Ta4MoFe (P4/mmm) by r2SCAN → mass per unit volume 14.80 g/cc, decomposition energy ΔE_d (compound minus competing phases) 17 meV per atom, cohesive energy per atom 7.12 eV/atom, total DOS at the Fermi energy 0.57 per eV per atom
Th₆Pt₄Sn₃ (I4/mcm) by r2SCAN → shear modulus 36 GPa, Young's modulus 94 GPa